HSE run on InSeI [R3m] finished: theoretical Eg = 1.1 eV
DD-r2SCANH run on KB5O7(OH)2·H2O [No. 14] finished: theoretical Eg = 10.8 eV
HSE run on Hg3Tl2Ge2Se8 [No. 16] finished: theoretical Eg = 1.8 eV
r²SCAN run on Pd2IBrCl2 [No. 7] finished: theoretical Eg = 0.6 eV
HSE run on KHgF3 [Pnma] finished: theoretical Eg = 2.9 eV
r²SCAN run on Ti6Ta4N5 [Amm2] finished: theoretical Eg = 0.0 eV
HSE run on BCN [No. 156] finished: theoretical Eg = 4.5 eV
HSE run on TiCuF6 [No. 2] finished: theoretical Eg = 4.6 eV
r²SCAN run on CuLiO2 [No. 59] finished: theoretical Eg = 0.5 eV
G0W0 with spin-orbit coupling run on TlNaO2 [No. 166] finished: theoretical Eg = 2.0 eV
HSE run on SnCaSrS4 [No. 40] finished: theoretical Eg = 3.6 eV
HSE run on AcOBr [No. 129] finished: theoretical Eg = 5.3 eV